DFT results

[DFT-HSE06] Br2 H1 K1 in P63/mmc, (11-20) surface plane, 7.7 Å film: electron affinity = 1.5 eV
[PBEsol+DMFT] Fe4Pd4Ni5 in I4/m, (100) surface, 4.7 Å film: max. long-lived d moment (PM state) = 2.902 μB, largest instantaneous d-shell magnetic moment = 3.010 μB
[DFT-PBEsol] Ga3 Mg4 Pt2 in C2/m, (100) surface plane, 13.6 Å film: electron work function = 3.2 eV
[MACE-MPA-0 (machine-learned potential)] Sb3 Ti2 Zr3 in P63/mcm, vanadium substituting for Ti, 1 in 8: substitutional energy = 1.0 eV
[optPBE-vdW] Hf1 Mo1 Ni1 Ti1 in P4mm, (110) surface plane, 6.7 Å film: DOS within ~0.2 eV of EF = 1.172 states/eV per atom
[DFT-PBEsol] C1 Fe2 Sc2 Sn2 in C2/m, (010) surface plane, 5.1 Å film: surface energy σ = 1.7 J/m²
[DFT (LDA)] Ca5 Ir3 O12 in P-62m, Sn_Ir, 1 in 6: DOS within ~0.4 eV of EF = 0.543 states/eV per atom
[DFT-r2SCAN] NbW2Mo5 in I4/mmm, neutral W-on-Nb antisite, 32-atom cell: avg. 1NN radial relaxation around the defect (+ outward, − inward) = -0.017 angstrom, maximum displacement of a host atom from its unrelaxed position = 0.017 angstrom
[DFT-HSE06] B5N4As in Imm2, zinc substitutional on boron (next to 3 N), 1 in 25 (remark: doubtful: the cell isn't fully relaxed): substitutional energy = 2.7 eV
[DFT-r2SCAN] C11b MoGe2, Y_Mo, 1 in 9: substitutional energy = 0.6 eV
[DFT-HSE06] PtPdNi2 in R3m (remark: doubtful: it includes the strain energy of another functional's geometry): ΔEf = -0.3 eV atom⁻¹
[DFT-PBEsol] alpha-PbO2 in Pbcn, Ga substituting for Pb, 1 in 8: total magnetization of the cell = 1.074 μB, maximum spin magnetic moment on a single atom = 0.428 μB
[DFT-HSE06] Rh2O3(II)-type Ga2O3, (100) surface plane, 11.0 Å film: ionization energy = 7.5 eV
[SevenNet-l3i5 (machine-learned potential)] Mg1 O6 Ti3 in R-3 (remark: without LO-TO splitting): highest phonon wavenumber at q = 0 (without LO–TO splitting) = 472 cm-1
[vdW-DF2] Pd5 Se4 in P21/c, (001) surface plane, 10.8 Å film (remark: doubtful: it includes the strain energy of another functional's geometry): surface energy σ = 0.3 J/m²
[r2SCAN+D3(BJ)] TiS2I2 in C2/m, neutral titanium on the iodine site, 30-atom cell, from the pure elements (remark: doubtful): ΔEf = 1.3 eV
[DFT (LDA)] Nb1 Se8 Ta1 Ti2 in Cm (remark: doubtful: it includes the strain energy of another functional's geometry): enthalpy of mixing ΔH_mix from the C2/m end members TiNbSe4 and TiTaSe4 = -0.628 meV/atom
[HSE06+D3] Al2 Ga1 In3 Te6 in Cm: average distance between Ga and its 4 nearest neighbours = 2.683 angstrom, average distance between In and its 4 nearest neighbours = 2.799 angstrom
[DFT-PBEsol] Ba1 Ge1 Mg1 in P213: hole conductivity effective mass (directional harmonic mean) = 0.490 m0, arithmetic mean of the Voigt and Reuss shear moduli = 15.04 GPa, Young's modulus E in the Hill approximation = 38.72 GPa, single-crystal elastic constant C11 = 43.10 GPa, single-crystal elastic constant C12 = 23.99 GPa, single-crystal elastic constant C44 = 20.38 GPa
[optPBE-vdW] B1 Br2 O3 Rb1 Zn2 in R32, Se_Br, 1 in 8 (remark: doubtful: it includes the strain energy of another functional's geometry): substitutional energy = 2.8 eV
[HSE12s] Hf4 Se8 Te2 Zr1 in P3m1: DOS within ~0.4 eV of EF = 0.121 states/eV per atom
[DFT-r2SCAN] Au1 Br4 Cl2 Cs2 Cu1 in I4/mmm, (100) surface plane, 11.2 Å film: electron affinity = 5.3 eV
[DFT-PBEsol] LaCoPdSb2 in P4/nmm: frequency of the lowest Γ-point optical mode (negative values denote imaginary frequencies) = 45.94 cm-1
[DFT (LDA)] Sc1 Se3 Zr1 in P-6c2: DOS within ~0.4 eV of EF = 0.323 states/eV per atom